Calculated properties

compound	case	method	remark	result
Ru(0001) surface covered by a quarter monolayer of oxygen on hcp sites in a (2×2) pattern	reaction HfCl4 → HfCl3* + Cl* at a full inhibitor layer of butanethiol (bound by BuSH → C4H9S* + ½ H2; 5.7 per nm²), less one molecule per cell,, in-plane cell area 1.76 nm²	r2SCAN+rVV10	not checked against measurements; the inhibitors move aside, over an unknown barrier; the reference layer relaxed to a lower form	reaction energy from the separated reactants to the adsorbed products -0.87 eV
amorphous RuO2 film on Ru(0001) bearing 3.8 OH/nm² (model of the native oxide on Ru)	bis(ethylcyclopentadienyl)ruthenium adsorbed on a full inhibitor layer of butylphosphonic acid (bound by BuPO3H2 + OH* → PC4H10O3* + H2O; 3.8 per nm²), less one molecule per cell,, in-plane cell area 1.57 nm²	optB88-vdW//r2SCAN+rVV10	not checked against measurements; its electronic state is in doubt; one patch of a glass that a learned potential made; the reference layer relaxed to a lower form	molecular ΔE_ads (negative for binding) -1.25 eV
silicon (100)-(2×1) surface in which every dimer carries one OH group and one hydrogen atom (OH always on the same side of the row)	reaction Ru(tmm)(CO)3 → Ru(tmm)(CO)2* + CO (Ru(tmm)(CO)3 = tricarbonyl(trimethylenemethane)ruthenium), 10 Pa gas pressure, 1.18 nm² cell	transition-state theory on HSE06-D3(BJ)//r2SCAN+rVV10	r2SCAN+rVV10 missed its lab check on sticking probabilities	log10(net TOF / s⁻¹) at 150 °C, without competing reactions -14.7; log10(net TOF / s⁻¹) at 250 °C, without competing reactions -12.0; log10(net TOF / s⁻¹) at 350 °C, without competing reactions -10.1; log10(net TOF / s⁻¹) at 450 °C, without competing reactions -8.7
bare tungsten(110)	reaction MoCl5 → MoCl4* + Cl* at a full inhibitor layer of benzoic acid (bound by PhCOOH → C7H5O2* + ½ H2; 2.0 per nm²), less one molecule per cell,, in-plane cell area 1.48 nm²	r2SCAN+rVV10	not checked against measurements	reaction energy from the separated reactants to the adsorbed products -7.05 eV
OH-terminated amorphous Al2O3 (7.2 OH nm⁻²)	tris(acetylacetonato)ruthenium adsorbed, 10 Pa gas pressure, 2.22 nm² cell	transition-state theory on HSE06-D3(BJ)//r2SCAN+rVV10	not checked against measurements; a lower, reacted state exists; one patch of a glass that a learned potential made; the slab has a lower form	log10(equilibrium coverage) of the molecularly adsorbed species at 250 °C, as a fraction of sites and with reactions neglected -1.9
methylated a-SiO2 slab modeling SiOCH, bearing 2.8 Si-CH3 groups and 1.4 OH groups per nm²	reaction O-H* + Ir(MeCp)(chd) → O-Ir(MeCp)(chd·H)* (Ir(MeCp)(chd) = (1,3-cyclohexadiene)(methylcyclopentadienyl)iridium), in-plane cell area 1.45 nm²	r2SCAN+rVV10	one patch of a glass that a learned potential made; the slab may have a lower form	partial charge of the reacting O atom at the transition state from Bader analysis -1.58 e; partial charge of the reacting H atom at the transition state from Bader analysis 0.15 e; partial charge of the reacting Ir atom at the transition state from Bader analysis 0.73 e; partial charge of the reacting C atom at the transition state from Bader analysis -0.05 e
bare Cu(111)	reaction [C4H11O3Si]* + Ru(tmm)(CO)3 → [C4H11O3Si]Ru(tmm)(CO)2* + CO (Ru(tmm)(CO)3 = tricarbonyl(trimethylenemethane)ruthenium) at a full inhibitor layer of butyltrihydroxysilane (bound by Si(nBu)(OH)3 → SiC4H11O3* + ½ H2; 5.4 per nm²), 1.48 nm² cell, gas at 10 Pa	transition-state theory on rev-vdW-DF2//r2SCAN+rVV10	not checked against measurements; from a constrained structure, not a true saddle; the final products' energy is unknown; the reference layer relaxed to a lower form; with estimated vibrations	log10(net TOF / s⁻¹) at 150 °C, without competing reactions -74.7; log10(net TOF / s⁻¹) at 250 °C, without competing reactions -60.6; log10(net TOF / s⁻¹) at 350 °C, without competing reactions -51.1
bare TiN(100)	reaction Hf(MeCp)2Me2 → Hf(MeCp)Me2* + MeCp* (Hf(MeCp)2Me2 = dimethylbis(methylcyclopentadienyl)hafnium), 1.78 nm² cell, gas at 10 Pa	transition-state theory on r2SCAN+rVV10	this method missed its lab check on sticking probabilities; the product can fall back, so it assumes a further step that takes 1 s; with estimated vibrations	log10(net TOF / s⁻¹) at 150 °C, without competing reactions -5.2; log10(net TOF / s⁻¹) at 250 °C, without competing reactions -6.7; log10(net TOF / s⁻¹) at 350 °C, without competing reactions -8.1; log10(net TOF / s⁻¹) at 450 °C, without competing reactions -9.1
a-MoO3 surface (4.1 OH nm⁻²) representing the native oxide of molybdenum	reaction [C4H9S]* + Ru(tmm)(CO)3 → [C4H9S]Ru(tmm)(CO)2* + CO (Ru(tmm)(CO)3 = tricarbonyl(trimethylenemethane)ruthenium) at a full inhibitor layer of butanethiol (bound by BuSH + OH* → C4H9S* + H2O; 4.1 per nm²), less one molecule per cell,, 10 Pa gas pressure, 1.46 nm² cell	transition-state theory on r2SCAN+rVV10	not checked against measurements; from a constrained structure, not a true saddle; one patch of a glass that a learned potential made; with estimated vibrations	log10(A / s⁻¹) for the reaction from the adsorbed state at 250 °C 13.2; log10(k/s⁻¹) from the adsorbed state at 250 °C -5.5
OH-terminated amorphous TiO2 (4.1 OH nm⁻²)	Mo(C6H6)2 adsorbed, in-plane cell area 1.46 nm²	optB88-vdW//r2SCAN+rVV10	not checked against measurements; a structure isn't fully relaxed; an electron probably moves on adsorption; one patch of a glass that a learned potential made; the adsorbed molecule is an ion	molecular ΔE_ads (negative for binding) -1.54 eV
bare Mo(110)	reaction MoO2Cl2 → MoOCl2* + O* at a full inhibitor layer of methanesulfonic acid (bound by MeSO3H → CH3SO3* + ½ H2; 5.9 per nm²), 1.54 nm² cell, gas at 10 Pa	transition-state theory on optB88-vdW//r2SCAN+rVV10	not checked against measurements; an inhibitor lifts off the surface, over an unknown barrier; from a constrained structure, not a true saddle; includes a rearrangement of the surface; the inhibitors move aside, over an unknown barrier; the top may be a constrained point on the way into the layer; with estimated vibrations	log10(k/s⁻¹) from the adsorbed state at 400 °C 1.8; log10(k_rev/s⁻¹) at 400 °C 6.0
OH-terminated amorphous HfO2 (6.7 OH nm⁻²)	reaction C6H6O3P* + H* → PhPO3H2 at a full inhibitor layer of phenylphosphonic acid (bound by PhPO3H2 + OH* → PC6H5O3* + H* + H2O; 3.3 per nm²), in-plane cell area 1.19 nm²	transition-state theory on HSE06-D3(BJ)//r2SCAN+rVV10	r2SCAN+rVV10 missed its lab check on layers' densities and losses; no saddle was found; one patch of a glass that a learned potential made; the loss may only thin the layer; with estimated vibrations	log10(net TOF / s⁻¹) at 150 °C, without competing reactions -34.4; log10(net TOF / s⁻¹) at 250 °C, without competing reactions -24.3; log10(net TOF / s⁻¹) at 350 °C, without competing reactions -17.5; log10(net TOF / s⁻¹) at 450 °C, without competing reactions -12.6
(0001) face of beta-Si3N4 carrying 6.0 silicon-hydrogen bonds and 6.0 NH groups per square nanometre	reaction N-H* + Ru(dmbd)(CO)3 → N-Ru(CO)3(dmbd·H)* (Ru(dmbd)(CO)3 = tricarbonyl(2,3-dimethylbutadiene)ruthenium), 10 Pa gas pressure, 1.50 nm² cell	transition-state theory on ωB97M-V//r2SCAN+rVV10	r2SCAN+rVV10 missed its lab check on sticking probabilities; a lower path may exist; with estimated vibrations	log10(net TOF / s⁻¹) at 150 °C, without competing reactions -32.5; log10(net TOF / s⁻¹) at 250 °C, without competing reactions -26.4; log10(net TOF / s⁻¹) at 350 °C, without competing reactions -22.3; log10(net TOF / s⁻¹) at 450 °C, without competing reactions -19.3
bare TaN(100), cubic phase, distorted	reaction Mo(C6H6)2 → C12H11Mo* + H* (by C-H scission, on the surface's metal atoms), in-plane cell area 1.54 nm²	r2SCAN+rVV10	not checked against measurements; a structure isn't fully relaxed; the ideal slab's distortion is peculiar to this cell	energy change from isolated reactants to adsorbed products, surface annealed -2.92 eV
bare rhodium(111)	reaction [C6H6N]* + Ru(tmm)(CO)3 → [C6H6N]Ru(tmm)(CO)2* + CO (Ru(tmm)(CO)3 = tricarbonyl(trimethylenemethane)ruthenium) at a full inhibitor layer of aniline (bound by aniline → C6H6N* + ½ H2; 3.0 per nm²), in-plane cell area 0.99 nm²	rev-vdW-DF2//r2SCAN+rVV10	not checked against measurements; its electronic state is in doubt; r2SCAN+rVV10's magnetism here may be an artefact	reaction energy from the separated reactants to the adsorbed products 0.37 eV; reaction energy including product desorption, relative to the separated reactants 0.70 eV
hydroxylated h-La2O3(0001) with 10.0 OH nm⁻²	reaction [C4H9S]* + MoO2Cl2 → Cl* + [C4H9S]MoO2Cl at a full inhibitor layer of butanethiol (bound by BuSH + OH* → C4H9S* + H2O; 5.8 per nm²), in-plane cell area 1.20 nm²	r2SCAN+rVV10	not checked against measurements; in the adsorbed product the ligand only bridges to the surface; other bonds change too; the slab has a lower form; the surface has many forms, and lower ones may exist	reaction energy from the separated reactants to the adsorbed products 0.45 eV
bare Co(0001)	reaction C2H3O2* + H2O → AcOH + OH* at a full inhibitor layer of acetic acid (bound by AcOH → C2H3O2* + ½ H2; 6.8 per nm²), 1.47 nm² cell, gas at 10 Pa	transition-state theory on rev-vdW-DF2//r2SCAN+rVV10	r2SCAN+rVV10 missed its lab check on layers' densities and losses; an upper limit; from a constrained structure, not a true saddle; other bonds change too; with estimated vibrations	log10(net TOF / s⁻¹) at 150 °C, without competing reactions 1.9; log10(net TOF / s⁻¹) at 250 °C, without competing reactions 2.2; log10(net TOF / s⁻¹) at 350 °C, without competing reactions 2.4; log10(net TOF / s⁻¹) at 450 °C, without competing reactions 2.5
amorphous Ta2O5 carrying chemisorbed O-Mo(PhEt)(PhEt·H)* (from Mo(PhEt)2 + O-H*, H added to one PhEt), 4.7 OH per nm²	reaction Mo(PhEt)(PhEt·H)* + H2 → MoH(PhEt)* + PhEt·H2, in-plane cell area 1.27 nm²	r2SCAN+rVV10	not checked against measurements; a lower path may exist; a structure isn't fully relaxed; includes a rearrangement of the surface; one patch of a glass that a learned potential made; the precursor's own reaction is doubtful; the reference surface isn't in its lowest form; the saddle may be that of another motion; the slab has a lower form; the surface rearranged as it relaxed	activation energy from the adsorbed state 1.05 eV
wurtzite-type CoO(0001) surface with a bridging OH coverage of 5.7 nm⁻² (model of the native oxide of Co)	bis(acetylacetonato)dicarbonylruthenium adsorbed, in-plane cell area 1.40 nm²	rev-vdW-DF2//r2SCAN+rVV10	not checked against measurements; a lower, reacted state exists; this method nearly closes the oxide's gap	molecular ΔE_ads (negative for binding) -0.77 eV
pristine (110) surface of NiAl	tricarbonyl(trimethylenemethane)ruthenium adsorbed, in-plane cell area 0.92 nm²	transition-state theory on optB88-vdW//r2SCAN+rVV10	not checked against measurements; the adsorbed molecule has a nearly broken bond	Arrhenius activation energy of molecular desorption at 250 °C 1.07 eV; decadic logarithm of the molecular desorption rate constant in s⁻¹ at 150 °C 6.7; decadic logarithm of the molecular desorption rate constant in s⁻¹ at 250 °C 9.2; decadic logarithm of the molecular desorption rate constant in s⁻¹ at 350 °C 10.8; decadic logarithm of the molecular desorption rate constant in s⁻¹ at 450 °C 11.9
hydroxylated monoclinic ZrO2(-111) facet bearing 4.5 bridging OH groups per square nanometer	reaction [C4H9S]* + Zr(NMe2)4 → NMe2* + [C4H9S]Zr(NMe2)3 (Zr(NMe2)4 = tetrakis(dimethylamido)zirconium) at a full inhibitor layer of butanethiol (bound by BuSH + OH* → C4H9S* + H2O; 3.0 per nm²), less one molecule per cell,, 10 Pa gas pressure, 1.33 nm² cell	transition-state theory on r2SCAN+rVV10	not checked against measurements; no saddle was found; the adsorbed product is only the whole precursor, with a bridging ligand; the products lie above the transition state; with estimated vibrations	log10(net TOF / s⁻¹) at 150 °C, without competing reactions -2.2; log10(net TOF / s⁻¹) at 250 °C, without competing reactions -1.1; log10(net TOF / s⁻¹) at 350 °C, without competing reactions -0.4
Si0.5Ge0.5(100) whose mixed Si-Ge dimers bear OH on Si and H on Ge, on alternating sides of the row	MoO2Cl2 adsorbed, 10 Pa gas pressure, 1.22 nm² cell	transition-state theory on optB88-vdW//r2SCAN+rVV10	not checked against measurements; a lower, reacted state exists; one random arrangement of the alloy	log10(equilibrium coverage) of the molecularly adsorbed species at 250 °C, as a fraction of sites and with reactions neglected -5.6
bare platinum(111)	reaction Ru(acac)3 → Ru(acac)2* + acac* (Ru(acac)3 = tris(acetylacetonato)ruthenium), in-plane cell area 1.67 nm²	r2SCAN+rVV10	not checked against measurements; a structure isn't fully relaxed; its electronic state is in doubt	energy change from isolated reactants to adsorbed products, surface annealed -2.84 eV
amorphous WO3 with 4.1 OH per nm² (a model of tungsten's native oxide)	reaction O-[C5H13O2Si]* + MoO2Cl2 → O-MoOCl2(O[C5H13O2Si])* at a full inhibitor layer of trimethoxy(propyl)silane (bound by Si(nPr)(OMe)3 + H* → SiC5H13O2* + CH4O; 2.0 per nm²), less one molecule per cell,, 1.46 nm² cell	rev-vdW-DF2//r2SCAN+rVV10	not checked against measurements; from a constrained structure, not a true saddle; one patch of a glass that a learned potential made	ETS relative to the separated reactants 1.06 eV; activation energy from the adsorbed state 1.79 eV